DFT results

According to LAK on r²SCAN geometries, an O atom (bonded to 2 In and 1 Zn; 2.92 Å from the defect) at an O vacancy holding one H (charge +1; as H on metal; the missing O was bonded to 2 In, 1 Ga and 1 Zn; nearest metals In at 1.8 Å, Zn at 2.2 Å, Ga at 2.2 Å, In at 2.5 Å and Zn at 3.4 Å) in amorphous InGaZnO_x (In/Ga/Zn molar ratio 1/3/6) (remark: such values missed their lab check; a learned potential made the glass; includes a lasting rearrangement of the glass) has an oxygen-17 quadrupolar coupling C_Q of 3.19 MHz.
At the HSE06 on r²SCAN geometries level, a single Ca impurity in hydrogenated a-SiC with 42% H (EF at midgap) (remark: not checked against measurements; the glass is a bond-switching model; no lower charge was tried) shows a most stable charge state of 0.00 e.